Calculated properties

## cleavage of the Si–Si bond in the Si cluster model SiH2(OH)-SiH3 by aqueous HF2⁻, 3 further explicit waters, etchant at 1 mol/L, associative path
ωB97M-V/SMD//B3LYP-D4 results
remark: this method missed its lab check
relative free energy of the product complex (PC) at 25 °C, with the sum of the isolated reactants set to zero: -113.0 kJ mol⁻¹

## aqueous cleavage of the Ge-Ge bond of Ge(GeH3)(OH)2-GeH3 (a cluster model of germanium) by HF with HCl, 3 further explicit waters, etchant at 1 mol/L, its parts already together, associative path
ωB97M-V/SMD//B3LYP-D4 results
remark: this method missed its lab check
relative free energy of the product complex (PC) at 25 °C, with the sum of the isolated reactants set to zero: -15.9 kJ mol⁻¹

## aqueous cleavage of the Si-O bond of Si(OH)2-O in the ring Si(OH)2O(Si(OH)2O)3 (a cluster model of SiO2) by HF2⁻, 3 further explicit waters, etchant at 1 mol/L, associative path
LC-ωPBE-D3(BJ)/SMD//B3LYP-D4 results
remark: this method missed its lab check
relative free energy of the product complex (PC) at 25 °C, with the sum of the isolated reactants set to zero: -15.7 kJ mol⁻¹

## scission of the Si-N bond of Si(OH)3-N(SiH3)2 (a Si3N4 model cluster) by H2PO4⁻ in aqueous solution, 3 further explicit waters, etchant at 1 mol/L, associative path
ωB97M-V/C-PCM//B3LYP-D4 results
remark: this method missed its lab check
relative free energy of the product complex (PC) at 25 °C, with the sum of the isolated reactants set to zero: -21.0 kJ mol⁻¹

## aqueous cleavage of the Ge-Ge bond of GeH3-GeH3 (a cluster model of germanium) by HF, 3 further explicit waters, etchant at 1 mol/L, direct path with no adduct
ωB97M-V/C-PCM//B3LYP-D4 results
remark: this method missed its lab check; a structure keeps a stray imaginary mode
relative free energy of the product complex (PC) at 25 °C, with the sum of the isolated reactants set to zero: 31.3 kJ mol⁻¹

## splitting of the silicon–hydrogen bond of Si(OSiH3)3–H (a cluster mimicking the native oxide film on silicon) by H2F3⁻ in water, 3 further explicit waters, etchant at 1 mol/L, associative path
r2SCAN-D4/SMD//B3LYP-D4 results
remark: this method missed its lab check
relative free energy of the product complex (PC) at 25 °C, with the sum of the isolated reactants set to zero: -86.6 kJ mol⁻¹

## the aqueous cleavage of the Si-O bond of Si(OH)2F-OSiH3 (a cluster model of SiO2) by acid hydrolysis with H3O⁺, 6 further explicit waters, etchant at 1 mol/L, associative path
LC-ωPBE-D3(BJ)/SMD//B3LYP-D4 results
remark: this method missed its lab check; probably too high, as the hydronium must stay beside the bond
relative free energy of the product complex (PC) at 25 °C, with the sum of the isolated reactants set to zero: 39.9 kJ mol⁻¹

## wet-etch step in which aqueous H2O2 breaks the Si-O bond of the SiO2 cluster model Si(OSiH3)(OH)2-OSiH3 while keeping its own O-O bond, 3 further explicit waters, etchant at 1 mol/L, associative path
DLPNO-CCSD(T)/CBS//B3LYP-D4 plus ωB97M-V/SMD solvation results
remark: this method missed its lab check
relative free energy of the product complex (PC) at 25 °C, with the sum of the isolated reactants set to zero: 58.2 kJ mol⁻¹

## cleavage of the Si–Si bond in the Si cluster model SiH2(OH)-Si(OH)3 by aqueous OH⁻, 3 further explicit waters, etchant at 1 mol/L, associative path
PBE0-D3(BJ)/SMD//B3LYP-D4 results
remark: this method missed its lab check
relative free energy of the product complex (PC) at 25 °C, with the sum of the isolated reactants set to zero: -132.7 kJ mol⁻¹

## rupture of the silicon–carbon bond of the low-k organosilicate model compound SiF3-CH3 by HF in an aqueous medium, 6 further explicit waters, etchant at 1 mol/L, associative path
ωB97M-V/SMD//B3LYP-D4 results
remark: this method missed its lab check
relative free energy of the product complex (PC) at 25 °C, with the sum of the isolated reactants set to zero: -81.4 kJ mol⁻¹

## the aqueous cleavage of the Si-O bond of Si(OH)2-O in the ring Si(OH)2O(SiH2O)3 (a cluster model of SiO2) by HF, 3 further explicit waters, etchant at 1 mol/L, associative path
LC-ωPBE-D3(BJ)/SMD//B3LYP-D4 results
remark: this method missed its lab check
relative free energy of the product complex (PC) at 25 °C, with the sum of the isolated reactants set to zero: 15.1 kJ mol⁻¹

## the aqueous cleavage of the Si-Si bond of SiH2(OH)-SiH2PH2 (a cluster model of phosphorus-doped silicon) by F⁻, 3 further explicit waters, etchant at 1 mol/L, associative path
LC-ωPBE-D3(BJ)/SMD//B3LYP-D4 results
remark: this method missed its lab check
relative free energy of the product complex (PC) at 25 °C, with the sum of the isolated reactants set to zero: -44.1 kJ mol⁻¹

## aqueous cleavage of the Si-Si bond of SiH(OH)-SiH2 in the ring SiH(OH)(SiH2)3 (a cluster model of amorphous silicon) by OH⁻, 3 further explicit waters, etchant at 1 mol/L, associative path
ωB97M-V/SMD//B3LYP-D4 results
remark: this method missed its lab check
relative free energy of the product complex (PC) at 25 °C, with the sum of the isolated reactants set to zero: -151.1 kJ mol⁻¹

## the aqueous cleavage of the Ge-O bond of Ge(OH)F2-OGe(OH)3 (a cluster model of GeO2) by HF with H3O⁺, 3 further explicit waters, etchant at 1 mol/L, its parts already together, associative path
ωB97M-V/C-PCM//B3LYP-D4 results
remark: this method missed its lab check
relative free energy of the product complex (PC) at 25 °C, with the sum of the isolated reactants set to zero: 23.5 kJ mol⁻¹

## aqueous cleavage of the Si-O bond of Si(OH)3-OSi(OH)3 (a cluster model of SiO2) by water (helped by NH4⁺), 3 further explicit waters, etchant at 1 mol/L, associative path
r2SCAN-D4/SMD//B3LYP-D4 results
remark: this method missed its lab check
relative free energy of the product complex (PC) at 25 °C, with the sum of the isolated reactants set to zero: 17.9 kJ mol⁻¹

## aqueous hydrolysis of the silicon–nitrogen bond by H2O in silicon nitride modeled as the Si(NH2)2F-NHSiH3 cluster, no further explicit waters, etchant at 1 mol/L, associative path
ωB97M-V/SMD//B3LYP-D4 results
remark: this method missed its lab check
relative free energy of the product complex (PC) at 25 °C, with the sum of the isolated reactants set to zero: -21.7 kJ mol⁻¹

## the aqueous cleavage of the Ge-H bond of Ge(GeH3)(OH)2-H (a cluster model of germanium) by OH⁻, 3 further explicit waters, etchant at 1 mol/L, associative path
PBE0-D3(BJ)/SMD//B3LYP-D4 results
remark: this method missed its lab check
relative free energy of the product complex (PC) at 25 °C, with the sum of the isolated reactants set to zero: -1.3 kJ mol⁻¹

## B-O hydrolysis step in the dissolution of borosilicate glass by liquid water (cluster model B(OH)2-OSi(OH)3), 3 further explicit waters, in pure water, associative path
PBE0-D3(BJ)/SMD//B3LYP-D4 results
remark: this method missed its lab check
relative free energy of the product complex (PC) at 25 °C, with the sum of the isolated reactants set to zero: 7.4 kJ mol⁻¹

## wet-etch step in which HF in water breaks the Sc-O bond of the Sc2O3 cluster model Sc(OH)2(H2O)-OSc(OH)2(H2O), 3 further explicit waters, etchant at 1 mol/L, a path on which the metal first binds the new group
LC-ωPBE-D3(BJ)/SMD//B3LYP-D4 results
remark: this method missed its lab check; includes the metal's uptake of water; the metal may hold too few waters; forms with a further bridge, which can be much lower, were left out
relative free energy of the product complex (PC) at 25 °C, with the sum of the isolated reactants set to zero: -88.0 kJ mol⁻¹

## the aqueous cleavage of the Si-Si bond of SiF3-Si(SiH3)3 (a cluster model of silicon) by OH⁻, 3 further explicit waters, etchant at 1 mol/L, associative path
PBE0-D3(BJ)/SMD//B3LYP-D4 results
remark: this method missed its lab check
relative free energy of the product complex (PC) at 25 °C, with the sum of the isolated reactants set to zero: -141.2 kJ mol⁻¹

## aqueous Si–O hydrolysis (cluster: SiF3-OSi(OH)3, model for: SiO2, reagent: H2O, assisting species: H3PO4), 3 further explicit waters, etchant at 1 mol/L, associative path
ωB97M-V/C-PCM//B3LYP-D4 results
remark: this method missed its lab check
relative free energy of the product complex (PC) at 25 °C, with the sum of the isolated reactants set to zero: 22.0 kJ mol⁻¹

## cleavage of the Si–N bond of the silicon nitride cluster model SiF3-NHSiH3 by HCl in aqueous solution, 3 further explicit waters, etchant at 1 mol/L, its parts already together, associative path
r2SCAN-D4/SMD//B3LYP-D4 results
remark: this method missed its lab check
relative free energy of the product complex (PC) at 25 °C, with the sum of the isolated reactants set to zero: -20.1 kJ mol⁻¹

## aqueous cleavage of the Si-Si bond of SiH3-SiH3 (a cluster model of silicon) by F⁻, 3 further explicit waters, etchant at 1 mol/L, associative path
PBE0-D3(BJ)/SMD//B3LYP-D4 results
remark: this method missed its lab check
relative free energy of the product complex (PC) at 25 °C, with the sum of the isolated reactants set to zero: -17.4 kJ mol⁻¹

## the aqueous oxidation of the Al-Sb bond of Al(OH)2(H2O)-SbH2 (a cluster model of AlSb) by H2O2, 3 further explicit waters, etchant at 1 mol/L, multistep oxidation
ωB97M-V/C-PCM//B3LYP-D4 results
remark: this method missed its lab check; includes the metal's uptake of water; the metal may hold too few waters
relative free energy of the product complex (PC) at 25 °C, with the sum of the isolated reactants set to zero: -424.3 kJ mol⁻¹

## oxidation of the Si–Si bond in the silicon cluster model SiHF2-SiH3 by HO2⁻ in aqueous solution, 3 further explicit waters, etchant at 1 mol/L, multistep oxidation
LC-ωPBE-D3(BJ)/SMD//B3LYP-D4 results
remark: this method missed its lab check
relative free energy of the product complex (PC) at 25 °C, with the sum of the isolated reactants set to zero: -594.5 kJ mol⁻¹

## cleavage of the Si–N bond of the silicon nitride cluster model Si(NH2)(OH)2-NHSiH3 by HF in aqueous solution, 3 further explicit waters, etchant at 1 mol/L, associative path
PBE0-D3(BJ)/SMD//B3LYP-D4 results
remark: this method missed its lab check
relative free energy of the product complex (PC) at 25 °C, with the sum of the isolated reactants set to zero: -68.5 kJ mol⁻¹

## oxidation of the Ge–Si bond in the SiGe cluster model Ge(SiH3)2(OH)-SiH3 by HO2⁻ in water, 3 further explicit waters, etchant at 1 mol/L, multistep oxidation
PBE0-D3(BJ)/SMD//B3LYP-D4 results
remark: this method missed its lab check
relative free energy of the product complex (PC) at 25 °C, with the sum of the isolated reactants set to zero: -424.8 kJ mol⁻¹

## reaction SiH2(OH)-SiF3 + HF (Si-Si cleavage, aqueous, Si cluster model), 3 further explicit waters, etchant at 1 mol/L, associative path
ωB97M-V/SMD//B3LYP-D4 results
remark: this method missed its lab check
relative free energy of the product complex (PC) at 25 °C, with the sum of the isolated reactants set to zero: -109.0 kJ mol⁻¹

## the aqueous cleavage of the Si-N bond of SiCl(OH)2-NHSiH3 (a cluster model of nitride with leftover Cl) by water, 3 further explicit waters, in pure water, associative path
PBE0-D3(BJ)/SMD//B3LYP-D4 results
remark: this method missed its lab check
relative free energy of the product complex (PC) at 25 °C, with the sum of the isolated reactants set to zero: -24.1 kJ mol⁻¹

## aqueous cleavage of the Si-Si bond of Si(OSiH3)(SiH3)(OH)-SiH3 (a cluster model of silicon with oxygen) by OH⁻, 3 further explicit waters, etchant at 1 mol/L, associative path
ωB97M-V/C-PCM//B3LYP-D4 results
remark: this method missed its lab check
relative free energy of the product complex (PC) at 25 °C, with the sum of the isolated reactants set to zero: -130.1 kJ mol⁻¹

## Si-O bond breaking (Ti silicate cluster: Si(OH)3-OTi(OH)3, etchant: HF, solvent: water), 3 further explicit waters, etchant at 1 mol/L, associative path
LC-ωPBE-D3(BJ)/SMD//B3LYP-D4 results
remark: this method missed its lab check; includes the metal's uptake of water; the metal may hold too few waters; forms with a further bridge, which can be much lower, were left out
relative free energy of the product complex (PC) at 25 °C, with the sum of the isolated reactants set to zero: 7.8 kJ mol⁻¹

## aqueous GeH2(OH)-SiH3 + OH⁻ reaction (Ge–Si cleavage, SiGe cluster model), 3 further explicit waters, etchant at 1 mol/L, associative path
DLPNO-CCSD(T)/CBS//B3LYP-D4 plus ωB97M-V/SMD solvation results
remark: this method missed its lab check
relative free energy of the product complex (PC) at 25 °C, with the sum of the isolated reactants set to zero: -3.8 kJ mol⁻¹